Calculated properties

formula	case	theory	remark	reactive adsorption energy from the gas (negative if exothermic) [eV]
B2H6 on hydroxylated wurtzite-phase ZnO(0001) carrying 5.6 μ-OH groups per nm²	coverage 0.92 per nm², reacted: 1 of its B on 1 O, 1 of its H on 1 Zn, rearranged, and in the adsorbate 1 B-H bond opened, and in the surface 4 Zn-O bonds opened	ωB97M-V//r²SCAN+rVV10	not checked against measurements; the slab has an unscreened polarization field; other products may be lower	-1.47
BCl3(ads) on bare β-phase Si3N4(10-10)	coverage 0.76 per nm², reacted: split into BCl2 (on N) and Cl (on Si), 1 B-Cl bond opened	HSE06-D3//r²SCAN+rVV10	not checked against measurements; other products may be lower	-4.67
MeOH adsorbed on bare diamond(100), with symmetric dimers (2×1)	coverage 0.99 per nm², reacted: split into CH3O (on C) and H (on C), 1 O-H bond opened	rev-vdW-DF2//r²SCAN+rVV10	the same calculation in r2SCAN+rVV10 missed its lab check; other products may be lower	-3.29
Si2H6 on clean hexagonal La2O3(0001)	coverage 0.83 per nm², reacted: split into SiH3 (on O) and SiH3 (on La), 1 Si-Si bond opened	HSE06-D3//r²SCAN+rVV10	not checked against measurements; other products may be lower	-1.35